| Compound | Case | Theory | Remark | Result |
|---|---|---|---|---|
| zinc blende AlN with Er on 50% of the cation sites | stress-free, one quasi-random Al24Er24N48 cell | r2SCAN+rVV10 | - | volume per cation site 27.14 Å³ |
| polar Pca2₁ phase of HfO2 with 12.5 cat.% B and compensating vacancies on 3.12% of O sites | 0 GPa, Hf28B4O62 quasirandom supercell, single configuration | r2SCAN+rVV10 | - | volume per cation site 33.01 Å³; mean polar displacement of the anions from their fluorite sites 0.212 Å |
| layered hexagonal (held flat) AlN with Sc on 16.7% of the cation sites | clamped to the wurtzite phase's (0001) plane at 0% biaxial strain, one quasi-random Al40Sc8N48 cell | r2SCAN+rVV10 | - | volume per cation site 19.46 Å³; c/a ratio 1.398; mean in-plane stress (positive if tensile) -30.6 GPa |
| GaN:Lu (16.7 cat%), layered hexagonal structure with the layers fixed flat | film constrained in plane to the (0001) net of the wurtzite phase, equibiaxial strain -3%, alloy modeled by one Ga40Lu8N48 SQS | r2SCAN+rVV10 | - | volume per cation site 25.29 Å³; c/a ratio 1.838; mean in-plane stress (positive if tensile) -14.1 GPa |
| wurtzite GaN with Zn on 16.7% of the cation sites and Hf on 16.7% of the cation sites | stress-free, one quasi-random Ga32Zn8Hf8N48 cell | r2SCAN+rVV10 | - | volume per cation site 23.97 Å³; c/a ratio 1.600; mean internal parameter u 0.3814 |
| Y-substituted wurtzite Al0.67Sc0.33N (8.33% cation-site substitution) | (0001) film, 0% biaxial strain, one Al28Sc16Y4N48 SQS | r2SCAN+rVV10 | - | volume per cation site 24.07 Å³; c/a ratio 1.510; mean internal parameter u 0.3999; mean in-plane stress (positive if tensile) 0.0 GPa |
| La-substituted wurtzite Ga0.75Sc0.25N (16.7% cation-site substitution) | zero pressure, single Ga28Sc12La8N48 SQS realization, uniform (no nucleation or domain walls) switching through the layered hexagonal structure | r2SCAN+rVV10 | - | volume per cation site (at the transition state) 26.40 Å³; c/a ratio (at the transition state) 1.352; calculated band gap (at the transition state) 1.5 eV |
| Al-substituted polar orthorhombic HfO2 with Al on 6.25% of cation sites, having compensating vacancies on 1.56% and uncompensated vacancies on 3.12% of its O sites | 0 GPa, Hf30Al2O61 quasirandom supercell, single configuration | r2SCAN+rVV10 | - | volume per cation site 32.56 Å³; mean polar displacement of the anions from their fluorite sites 0.260 Å |
| Mg,O-codoped wurtzite GaN with 8.33% of the cation sites occupied by Mg and 8.33% of the anion sites by O | 0 GPa, Ga44Mg4N44O4 quasirandom supercell, single configuration | r2SCAN+rVV10 | - | volume per cation site 22.79 Å³; c/a ratio 1.624; mean internal parameter u 0.3778 |
| AlN in the flat-layer P6_3/mmc-type hexagonal structure (planarity imposed), with Zn on 8.33% and Si on 8.33% of cation sites | film constrained in plane to the (0001) net of the wurtzite phase, equibiaxial strain -2%, alloy modeled by one Al40Zn4Si4N48 SQS | r2SCAN+rVV10 | - | volume per cation site 18.58 Å³; c/a ratio 1.529; mean in-plane stress (positive if tensile) -45.1 GPa |
| monoclinic ZrO2, space group P21/c, doped with lanthanum (6.25% of cation sites) and containing 1.56% compensating oxygen vacancies | epitaxially strained to the (001) plane of the polar phase at 0% biaxial strain, in its own lowest-energy orientation, single Zr30La2O63 SQS | r2SCAN+rVV10 | - | volume per cation site 35.31 Å³; mean in-plane stress (positive if tensile) -0.8 GPa |
| polar Pca2₁ phase of HfO2 with 6.25 cat.% Al and compensating vacancies on 1.56% of O sites | epitaxially strained to the (111) plane of the polar phase at +2% biaxial strain, in its own lowest-energy orientation, single Hf30Al2O63 SQS | r2SCAN+rVV10 | - | volume per cation site 33.43 Å³; mean in-plane stress (positive if tensile) 3.5 GPa |
| tetragonal P42/nmc HfO2 with Y and Ta substituting 6.25% and 6.25% of the cations, respectively | 0 GPa, Hf28Y2Ta2O64 quasirandom supercell, single configuration | r2SCAN+rVV10 | the tetragonal cell is distorted, and is tetragonal only on average | volume per cation site 33.34 Å³ |
| wurtzite GaN with Mg on 12.5% of the cation sites and Ti on 12.5% of the cation sites | stress-free, one quasi-random Ga36Mg6Ti6N48 cell | r2SCAN+rVV10 | - | volume per cation site 23.19 Å³; c/a ratio 1.607; mean internal parameter u 0.3802 |
| polar orthorhombic HfO2 whose cation sites are 6.25% La and 6.25% Sc, with 3.12% of the O sites vacant to compensate | 0 GPa, Hf28La2Sc2O62 quasirandom supercell, single configuration | r2SCAN+rVV10 | - | volume per cation site 33.66 Å³; mean polar displacement of the anions from their fluorite sites 0.267 Å |
| non-polar orthorhombic (Pbcn) Hf0.5Zr0.5O2 with In on 3.12% of the cation sites and Ta on 3.12% of the cation sites | stress-free, one quasi-random Hf15Zr15InTaO64 cell | r2SCAN+rVV10 | - | volume per cation site 36.63 Å³ |
| polar orthorhombic Hf0.5Zr0.5O2 with C substituting for 3.12% of the cations | fully relaxed, one Zr16Hf15CO64 SQS, lowest unconstrained polarization switching pathway found for 32 f.u. | r2SCAN+rVV10 | - | volume per cation site (at the transition state) 33.96 Å³; calculated band gap (at the transition state) 4.6 eV |
| Li/V co-substituted wurtzite AlN with cation-site fractions of 4.17% Li and 4.17% V | fully relaxed, one Al44Li2V2N48 SQS, lowest unconstrained polarization switching pathway found for 48 f.u. | r2SCAN+rVV10 | - | volume per cation site (at the transition state) 21.32 Å³; c/a ratio (at the transition state) 1.618; calculated band gap (at the transition state) 1.1 eV |
| charge-compensated Dy-doped tetragonal HfO2 (P42/nmc) with Dy on 18.8% of cation sites and vacancies on 4.69% of O sites | 0 GPa, Hf26Dy6O61 quasirandom supercell, single configuration | r2SCAN+rVV10 | the tetragonal cell is distorted, and is tetragonal only on average; nearer to cubic than to tetragonal | volume per cation site 33.65 Å³ |
| tetragonal P42/nmc phase of Hf0.75Zr0.25O2 with 6.25% of the O sublattice left vacant without charge compensation | 0 GPa, Hf24Zr8O60 quasirandom supercell, single configuration | r2SCAN+rVV10 | - | volume per cation site 32.96 Å³ |
| Ge-doped polar orthorhombic (Pca2_1) Hf0.5Zr0.5O2 with Ge on 6.25% of the cation sites and uncompensated vacancies on 1.56% of the O sites | zero external stress, single Hf15Zr15Ge2O63 SQS cell, concerted ferroelectric switching via tetragonal geometry | r2SCAN+rVV10 | the tetragonal structure is distorted | volume per cation site (at the transition state) 33.63 Å³; calculated band gap (at the transition state) 3.4 eV |
| Sc-doped antipolar orthorhombic Pbca ZrO2 with 6.25% Sc on the cation sites and 1.56% charge-compensating O vacancies on the O sites | epitaxially strained to the (111) plane of the polar phase at -3% biaxial strain, in its own lowest-energy orientation, single Zr30Sc2O63 SQS | r2SCAN+rVV10 | - | volume per cation site 32.58 Å³; mean in-plane stress (positive if tensile) -12.1 GPa |
| zincblende AlN with 16.7% In cation substitution | 0 GPa, Al40In8N48 quasirandom supercell, single configuration | r2SCAN+rVV10 | - | volume per cation site 22.24 Å³ |
| polar orthorhombic ZrO2 with Ti substituting for 3.12% of the cations | fully relaxed, one Zr31TiO64 SQS, lowest unconstrained polarization switching pathway found for 32 f.u. | r2SCAN+rVV10 | - | volume per cation site (at the transition state) 33.90 Å³; calculated band gap (at the transition state) 3.7 eV |